Simulation summary

amorphous InGaZnO4 generated with a cooling rate of 3 K/ps, O atom (neighbours Ga at 1.78 Å (which has 4 O), Zn at 2.02 Å (4 O), In at 2.18 Å (5 O); 2.22 Å from the defect) at an O vacancy (charge +2; the missing O was bonded to 2 In and 1 Ga; nearest metals In at 2.5 Å, In at 2.6 Å, Ga at 2.6 Å, Ga at 3.2 Å and Zn at 3.2 Å)
functional: HSE06 on r2SCAN geometries
remark: such values missed their lab check; a learned potential made the glass
quadrupole coupling C_Q of ¹⁷O: 4.65 MHz
field-gradient asymmetry η: 0.59